Computed values

formula	space group	system	theory	result
cobalt platinum germanide CoPt4Ge3	No. 139	-	BLYP	theoretical band gap 0.0 eV
zirconium aluminum nitride ZrAl2N	No. 65	-	DFT (PBEsol)	bulk modulus 148 GPa
Ni-Au-Cu-Sn compound Ni3Au2CuSn2	No. 6	-1.2% uniaxial strain along [100]	DFT (r2SCAN)	lattice constant a 5.345 Å; lattice constant b 4.460 Å; lattice constant c 5.601 Å; density 12.13 g/cm³; mean distance to the nearest neighbour 2.591 Å; shortest distance from Cu to its first shell of neighbours 2.579 Å
Pt-Pd-Ni compound PtPd3Ni4	No. 139	-	optB88-vdW	density of states within about 0.2 eV of the Fermi level 1.591 states/eV per atom; spin polarisation near the Fermi level -63.52 %; largest spin moment on one atom 0.703 μB